DFT results

HSE06-D3(BJ)//r2SCAN+rVV10 gives the reaction Al* + 3 F* + 2 Al(CH3)3(g) → Al vacancy + 3 AlF(CH3)2(g) at a top Al atom (originally bonded to 4 F and 2 O) on glassy AlOF (rebuilt surface, 1.39 nm² simulation cell) (remark: r2SCAN+rVV10 missed its lab check on which materials etch; one site of one small amorphous model) an energy of the overall reaction per atom removed of 4.73 eV.
a collision-limit estimate on PBE0-D3(BJ) gives the gas-phase reaction Ti(C5Me5)I3 → Ti(C5Me5)I2 + I (remark: not checked against measurements; the functionals disagree widely) an upper limit of log10 k∞ (k∞ in s⁻¹) at 200 °C of -6.5, an upper limit of log10 k∞ (k∞ in s⁻¹) at 300 °C of -2.3 and an upper limit of log10 k∞ (k∞ in s⁻¹) at 400 °C of 0.6.
r2SCAN-D4/SMD//B3LYP-D4 with no outer waters gives the aqueous equilibrium [Ag(CN)2]⁻ + CN⁻ ⇌ [Ag(CN)3]²⁻ (ligand, in any protonation state: cyanide) (remark: the same calculation in ωB97M-V/SMD missed its lab check; the method's mean absolute error on like measurements is 8.8 log units) a log stability constant (log₁₀ K) at 25 °C of 1.7.
HSE06 hybrid DFT predicts that a tantalum interstitial (Taᵢ) in monoclinic HfO₂ (P2₁/c) (charge -2, spin 1/2, about C1 symmetry, nucleus: Hf with 7 O at 2.04 to 2.28 Å, 3.5 Å from the atom with the most spin) (remark: this charge is never the stable one) has an atomic spin population (Voronoi partitioning) of 0.021 electrons and a d-orbital spin population in the atom's PAW sphere of 0.018 electrons.
r2SCAN + T-matrix and Boltzmann transport predicts that substitutional selenium on the carbon site (Se_C) in 3C-SiC (F4̄3m) (defect charge +1, spin moment 1 μ_B, phonon-electron scattering not included) (remark: this method missed its lab check on dopants that give free carriers; the defect's scattering is probably a little low; leaves out scattering by the defect's spin or reorientation; may not be converged in the phonon mesh; sensitive to a small gap between the defect's levels) has a phononic thermal conductivity at room temperature with 1 × 10¹⁷ defects per cubic centimeter of 502 W/m-K, a k_L (300 K, defect conc. 1e18 cm⁻³) of 479 W/m-K, a κ_ph (T = 300 K, n_def = 1 × 10¹⁹ cm⁻³) of 388 W/m-K and a phononic thermal conductivity at room temperature with 1 × 10²⁰ defects per cubic centimeter of 218 W/m-K.
r2SCAN+rVV10 predicts that the reaction O-H* + SiH(NMe2)3 → O-Si(NMe2)3* + H2 (first ligand exchange) on OH-terminated amorphous SiO₂ (4.1 OH nm⁻²) (in-plane supercell area of 1.45 nm²) (remark: one patch of a glass that a learned potential made; charges from the smooth valence density) has a net Bader charge of the reacting O at the TS of -1.51 e and a net Bader charge of the reacting Si at the TS of 3.00 e.
PBE0-D3(BJ) gives gaseous TiCl2(NH2)2 a permanent dipole moment of 3.44 D, an E(HOMO) of -7.93 eV, a theoretical HOMO/LUMO gap, ΔE_H-L of 5.63 eV, a vibrational zero-point energy of 137.9 kJ/mol, a standard molar entropy S°_m(298 K) of 382 J/(mol K) and a harmonic IR peak position of the most intense band of 545 cm⁻¹.
transition-state theory on rev-vdW-DF2//r2SCAN+rVV10 predicts that the reaction [C2H5O]* + Ru(EtCp)(dmpd) → dmpd* + [C2H5O]Ru(EtCp) (Ru(EtCp)(dmpd) = (2,4-dimethylpentadienyl)(ethylcyclopentadienyl)ruthenium) at a full inhibitor layer of ethanol (bound by EtOH → C2H5O* + ½ H2; 6.7 per nm²) on bare TiN(100) slab (surface cell area 1.78 nm², p = 10 Pa) (remark: not checked against measurements; from a constrained structure, not a true saddle; its electronic state is in doubt; the final products' energy is unknown; with estimated vibrations) has a log10 of the net rate per site in s⁻¹ at 150 °C, ignoring competing reactions of -75.8, a log10 of the net rate per site in s⁻¹ at 250 °C, ignoring competing reactions of -61.6 and a log10 of the net rate per site in s⁻¹ at 350 °C, ignoring competing reactions of -51.9.
PBEsol on r2SCAN+rVV10 geometries predicts that a polar Pca2_1 Hf₀.₅Zr₀.₅O₂(111) slab between the (0001) faces of two ruthenium electrodes shorted together (6 cation planes thick, ordered alloy, hcp Ru strained to fit the film, abrupt single-domain model, polarization counted from cubic fluorite, with 1/2 O removed for each outermost cation at its top interface, polarized away from the top interface) (remark: not checked against measurements; includes any change in the interface's reconstruction) has a relative formation energy ΔE_f (stoichiometric interface as zero, O₂ reservoir at 0 K, uncorrected) of 3.71 eV per O removed.
harmonic transition-state theory on rev-vdW-DF2 gives the reaction Mo(HN(CH3)2)(N(CH3)2)N* → Mo(N(CH3)2)N* + HN(CH3)2* on Mo/N-terminated β-Mo2N(001) (remark: this method missed its lab check on barriers) a log10 of the forward rate constant in s⁻¹ at 200 °C of 2.8, a log10 of the forward rate constant in s⁻¹ at 300 °C of 4.7, a log10 of the forward rate constant in s⁻¹ at 400 °C of 6.0 and a log10 k_b (s⁻¹ per site, unit coverages) at 300 °C of 3.2.
r2SCAN meta-GGA gives cubic InP (F4̄3m) (under (001)[100] shear, all other stress components relaxed) (remark: this method missed its lab check; the crystal gives way abruptly) an ideal shear strength (first maximum of the true stress) of 11.4 GPa.
rev-vdW-DF2 gives an adlayer of C2H5 on Ru(0001) (1.02 nm² cell) a work function for an areal density of 7.9 adsorbates per nm² of 3.82 eV, a q_Bader per adsorbate (average, 7.9 nm⁻²) of -0.27 e, a work function for an areal density of 8.8 adsorbates per nm² of 3.85 eV and a q_Bader per adsorbate (average, 8.8 nm⁻²) of -0.27 e.
r2SCAN-D4//ωB97X-D3(BJ) gives the gas-phase dissociative electron attachment e⁻ + RuCl(NH2) → Ru(NH2)⁻ + Cl (remark: not checked against measurements; a ground state's spin is unsure) a minimum energy thermochemically required for the reaction at 0 K of 3.43 eV.
transition-state theory on optB88-vdW//r2SCAN+rVV10 predicts that the reaction Ru(EtCp)2 → Ru(EtCp)* + EtCp* (Ru(EtCp)2 = bis(ethylcyclopentadienyl)ruthenium) at a full inhibitor layer of 3-hexyne (bound by hexyne → C6H9* + ½ H2; 3.3 per nm²) on clean (110) facet of Mo (surface cell area 1.54 nm², p = 10 Pa) (remark: not checked against measurements; from a constrained structure, not a true saddle; the final products' energy is unknown; the inhibitors move aside, over an unknown barrier; with estimated vibrations) has a log10 of the net rate per site in s⁻¹ at 150 °C, ignoring competing reactions of -64.4, a log10 of the net rate per site in s⁻¹ at 250 °C, ignoring competing reactions of -52.4 and a log10 of the net rate per site in s⁻¹ at 350 °C, ignoring competing reactions of -44.2.
HSE06 ΔSCF on r2SCAN+rVV10 geometries gives an O atom (in O2; bonded to O, and to Si of the surface; one of 2 alike) of reacted O2 (inserted into a surface Si-Si bond) on Si₀.₅Ge₀.₅(100) with OH and H coadsorbed at the Si and Ge sites, respectively, of every dimer, on alternate sides of the row (surface coverage 0.82 nm⁻²) (remark: not checked against measurements; one random arrangement of the alloy; other products may be lower; less sure, as electrons probably drifted into a level that the hole pulls down) an O 1s binding energy shift relative to O bonded to 2 H in gas-phase H₂O of -3.64 eV.
DFT (PBEsol) gives Pca2₁ ZrO₂ with 6.25% Si on the cation sites (no applied stress, Zr₃₀Si₂O₆₄ quasirandom supercell (one configuration), homogeneous reversal via polar-spacer layer interchange) (remark: the same calculation in r2SCAN+rVV10 missed its lab check; real films switch at far lower fields) an ideal coercive field from the steepest point of the switching energy profile, forward of 18.5 MV/cm and an E_c,int from the path's maximum slope, backward direction of 7.0 MV/cm.
r2SCAN meta-GGA predicts that an O atom (neighbours Ga at 1.83 Å (which has 4 O), Zn at 1.90 Å (3 O), In at 2.07 Å (6 O); 2.95 Å from the defect) at an O vacancy holding one H (charge -1; as H on metal; the missing O was bonded to 2 Ga and 2 Zn; nearest metals Ga at 1.8 Å, Zn at 2.5 Å, Ga at 2.9 Å, In at 3.3 Å and Zn at 3.5 Å) in amorphous InGaZnO4 of low density (5.24 g/cm³) (remark: such values missed their lab check; a learned potential made the glass; it may ionize in a larger cell; metals trap two of the electrons, and in HSE06 such forms are almost never as stable as charge +1; includes a lasting rearrangement of the glass) has an electric quadrupole coupling constant C_Q of the O-17 nucleus of 4.15 MHz and a quadrupole asymmetry parameter η of 0.47.
RPBE on rescaled PBEsol geometries predicts that molybdenum as a solute on the (100) face of cubic Cu (Fm3̄m) (surface: vicinal (9 1̄ 1), unreconstructed, step direction: [011], terrace width: 11.4 Å, line density: 1 Mo per 7.6 Å of step, site: terrace center, top layer, substituting Cu) (remark: relaxed with another moment than this method's) has an atomic magnetic moment of molybdenum of 2.6 μB.
r2SCAN meta-GGA predicts that wurtzite-type AlN with magnesium substituted on 8.33% and titanium on 8.33% of the cation sites ((0001) film, 0% epitaxial strain, one Al₄₀Mg₄Ti₄N₄₈ SQS supercell, single-domain state) (remark: the same calculation in r2SCAN+rVV10 missed its lab check) has a d33,eff of a clamped film along the film normal of 5.68 pm/V.
RPBE ΔSCF on r2SCAN+rVV10 geometries predicts that a C atom (bonded to 3 H and N; one of 4 alike) of intact adsorbed SiH2(NMe2)2 on clean CoSi₂(111) with the surface stacking sequence Si/Co/Si (surface coverage 0.91 nm⁻²) (remark: its lab check passed, but had no case like this; partly dissociated, with a bond stretched by over 18%) has a BE(C 1s) relative to the Fermi edge with single-line experimental calibration of 285.28 eV.
ωB97M-V//ωB97X-D3(BJ) predicts that the gas-phase dissociative electron attachment e⁻ + BEt2Cl → BEtCl + C2H5⁻ (remark: not checked against measurements) has a minimum energy thermochemically required for the reaction at 0 K of 4.65 eV.
HSE06 on r2SCAN geometries predicts that an O atom (bonded to 4 In at 2.15 to 2.45 Å) in amorphous In-Zn oxide (In:Zn = 1:1) (defect-free, quenched sample 2) (remark: such values missed their lab check; a learned potential made the glass) has an electric quadrupole coupling constant C_Q of the O-17 nucleus of 1.78 MHz.
rev-vdW-DF2 gives an adsorbed CH3C5H4 layer on iridium (111) (in-plane cell area 1.61 nm²) (remark: a forced packing, past saturation) a work function for an areal density of 4.3 adsorbates per nm² of 3.75 eV and a q_Bader per adsorbate (average, 4.3 nm⁻²) of -0.23 e.
DFT (PBEsol) predicts that the 8-formula-unit anatase TiO₂ supercell with 5 Hf substituted for Ti (one special quasirandom structure, stress-free, space group P2, ideal anatase axes ordered a ≤ b, monodomain, fixed strain, T = 0 K) (remark: the same calculation in r2SCAN+rVV10 missed its lab check) has a min. principal dielectric constant (static) of 17.1, an intermediate principal component of the diagonalized static dielectric tensor of 23.4 and a largest eigenvalue of the static dielectric tensor of 25.0.
r2SCAN-D4//ωB97X-D3(BJ) predicts that the gas-phase dissociative ionization e⁻ + NHiPr → (CH3)2CNH⁺ + H + 2 e⁻ (parent molecule: isopropylaminyl radical) (remark: not checked against measurements) has a minimum energy thermochemically required for the reaction at 0 K of 9.89 eV.
HSE06 hybrid DFT predicts that O-site N in amorphous Ga-Zn mixed oxide ([Ga]:[Zn] = 1:5) (at the oxygen site bound to gallium at 1.80 and 1.82 Å and to zinc at 1.96 Å before defect formation) (remark: a learned potential made the glass; not checked against measurements, and a related check on crystals missed; one site in one model) has an energy change on filling the oxygen vacancy from ½N₂ (charge 0 before and -1 after, Fermi level at the conduction band edge, negative if favourable) of 0.38 eV and an energy change on filling the oxygen vacancy from ½N₂ (charge +2 before and -1 after, Fermi level at the conduction band edge, negative if favourable) of -1.25 eV.
HSE06 + one-dimensional multiphonon theory gives a substitutional selenium atom (Se_Si) in diamond cubic Si (Fd3̄m) (M_tot = 1 μ_B at q = +1, M_tot = 0 μ_B at q = 0) (remark: from an extrapolated curve; other routes probably dominate; such values missed their lab check badly, and real capture can be far faster) a direct multiphonon electron capture cross-section at room temperature, charge state +1 of 8.6e-17 cm², a direct multiphonon electron capture cross-section at 150 K, charge state +1 of 6.3e-17 cm², a direct multiphonon electron capture cross-section at 450 K, charge state +1 of 1.5e-16 cm², a direct multiphonon rate coefficient for electron capture at room temperature into the defect with initial charge q = +1 of 1.8e-09 cm³/s and an E_σ for electron capture near 300 K, initial charge state q = +1 of 0.03 eV.
r2SCAN meta-GGA gives Cr-doped layered hexagonal AlN (41.7% of cation sites, layers held flat) (stress-free, Al₂₈Cr₂₀N₄₈ SQS supercell, one configuration) (remark: not checked against measurements; an electronic state is unsure; a structure has almost no gap, so the k-mesh may be too coarse; sensitive to the k-mesh or electronic state) an energy relative to the wurtzite phase of 6.8 meV per formula unit.
B2GP-PLYP-D3(BJ)//ωB97X-D3(BJ) predicts that dissociative electron attachment to gas-phase Pd(OAc) giving Pd⁻ + OAc (remark: not checked against measurements) has a minimum energy thermochemically required for the reaction at 0 K of 2.33 eV.
r2SCAN+rVV10 gives a substrate-free (100) film of beta-Ga₂O₃ (C2/m) made up of 6 cationic layers (pristine surface, indexed using lattice parameters 12.2, 3.0 and 5.8 Å) (remark: not checked against measurements) a tensile surface stress along the 3.04 Å in-plane lattice vector (compression negative) of 3.33 N/m, an in-plane surface stress normal to the 3.04 Å lattice vector (positive = tensile) of 1.52 N/m and a magnitude of the shear component of the surface stress along the 3.04 Å axis of 0.00 N/m.
r2SCAN meta-GGA gives the V_N–H complex in tetragonal Ti₂N (P4₂/mnm) (nearest neighbors of H: 6 Ti) a Bader charge on H of -0.82 e and a hydrogen atomic volume V from Bader partitioning of 6.2 Å3.
binary-encounter-Bethe (BEB) theory on Hartree-Fock orbitals with an ωB97M-V threshold gives gaseous HfH2F (name: fluorodihydridohafnium) (remark: not checked against measurements; Hartree-Fock's electronic state may differ from DFT's; a structure keeps a stray imaginary mode) an electron-impact total ionization cross section (TICS) at 50 eV of 6.10 Å², an electron-impact total ionization cross section (TICS) at 70 eV of 6.35 Å², an electron-impact total ionization cross section (TICS) at 100 eV of 6.16 Å², an electron-impact total ionization cross section (TICS) at 200 eV of 4.95 Å², an electron-impact total ionization cross section (TICS) at 500 eV of 2.98 Å² and an electron-impact total ionization cross section (TICS) at 1000 eV of 1.83 Å².